DFT results

1. rhombohedral AlLuMgO4 (space group R3m), (11-20) surface, film thickness 8.4 Å: HSE06 mean distance to the nearest neighbour 1.906 Å, distance between the film's outermost nuclei 6.929 Å, shortest distance between two atoms 1.743 Å